Simulation summary

Compound; Symmetry; Case; Functional; Remark; E_f [eV]
Zr5C3Sn2; P-1; neutral Zr vacancy (site 3 of 3), 30-atom cell, from the pure elements; HSE; doubtful: it includes the strain energy of another functional's geometry; 5.32
TiGeO4; Pmc2_1; neutral oxygen vacancy (next to 2 Ge and 1 Ti), 24-atom cell, μ_i = μ_i(pure element); GGA-PBEsol; -; 3.46